Simulation summary

- Ca5Zn4Ga in P4/mmm: LDA (remark: doubtful: it includes the strain energy of another functional's geometry) formation energy -0.3 eV/atom
- Ba3CaZn4Sn4 in C2/m: optB88-vdW (remark: doubtful: it includes the strain energy of another functional's geometry) formation energy -0.6 eV/atom
- ScNi6P4 in P-6m2, neutral P vacancy (6-fold site), 33-atom cell: HISS density of states within about 0.4 eV of the Fermi level 0.302 states/eV per atom
- Ta4N5 in I4/m, antimony atom occupying a tantalum lattice site (Sb_Ta), sublattice concentration 1/16: r²SCAN (remark: doubtful) substitution energy 6.7 eV
- MnNi4Ge in C2/m, (100) surface, 15.0 Å film: PET-OMat-S (machine-learned potential) surface energy 2.2 J/m2
- Cs4RuO4(001) slab in I4/m, 8.8 Å thick: PBEsol (remark: not the ground state) largest spin moment on one atom 1.073 μB
- CrClBr2 in C2/m, 2D sheet, 1 monolayer: PBEsol+DMFT computed band gap 1.7 eV
- BaMnAl3 in Pm-3m: r2SCAN+rVV10 volume 21 Å³/atom
- Ga8PAs4Sb3 in Cm: PBE0 computed widest gap near the Fermi level 1.349 eV, computed gap between filled and empty levels 1.349 eV
- Ti2Mo2Ru in I4/mmm: rev-vdW-DF2 (remark: doubtful: it includes the strain energy of another functional's geometry) formation energy -0.4 eV/atom
- CaB2GeO6 in R-3, bismuth atom occupying a germanium lattice site (Bi_Ge), sublattice concentration 1/4: HSE06 computed widest gap near the Fermi level 3.515 eV, computed gap between filled and empty levels 1.165 eV, net spin moment of the cell 1 μB, largest spin moment on one atom 0.189 μB
- Fe3Co in Cmmm, neutral cobalt-site vacancy (V_Co), 32 atoms per supercell: PBEsol density of states within about 0.4 eV of the Fermi level 0.791 states/eV per atom, spin polarisation near the Fermi level 7.26 %, net spin moment of the cell 69.84 μB, largest spin moment on one atom 2.642 μB
- mercury(II) sulfide(100) slab in Pmn21, 15.3 Å thick: LAK computed band gap 1.3 eV [lab value: bulk HgS (α (trigonal)): band gap 2.0 eV]
- calcium diiodide, bromine atom occupying an iodine lattice site (Br_I) in a sheet, sublattice concentration 1/24: HSE06 computed widest gap near the Fermi level 5.105 eV, computed gap between filled and empty levels 5.105 eV
- SrPtTe in Cmcm: r²SCAN volume 27 Å³/atom
- Ni5Ag3 in Cmmm: EAM (force field) volume 14 Å³/atom
- Cd2Hg2ZnS5(010) slab in Cm, 6.1 Å thick: HSE06 computed smallest direct gap 2.348 eV
- Sr4BiSbBr2 in P21/m: r²SCAN volume 38 Å³/atom
- Pt4LiCu11 in Pmmm, middle pair: HISS (remark: doubtful: it includes the strain energy of another functional's geometry) interaction energy of the pair (negative for attraction) 0.059 eV
- Heusler MnFe2Al: vdW-DF-cx (remark: not the ground state) density of states within about 0.2 eV of the Fermi level 0.593 states/eV per atom, mean Fermi velocity 1.087 10⁵ m/s, spin polarisation near the Fermi level 77.28 %, largest spin moment on one atom 2.198 μB
- BaSr2Mn2Si4O14 in C2, neutral silicon-site vacancy (V_Si) (site 1 of 2), 46 atoms per supercell: HSE06 (remark: doubtful) mean outward shift of the defect site's first shell of neighbours 0.360 Å, largest shift of a host atom 0.707 Å
- Sc3SiSe2 in C2/c, neutral Sc vacancy (site 1 of 2), 36-atom cell: r2SCAN+D3(BJ)-ATM density of states within about 0.4 eV of the Fermi level 0.238 states/eV per atom
- MgMnTeO6 in P312: optB88-vdW (remark: not the ground state) largest spin moment on one atom 2.628 μB
- BaOsCoO6 in P312, neutral H interstitial, 27-atom cell, from the pure elements: r2SCAN+rVV10 formation energy -0.6 eV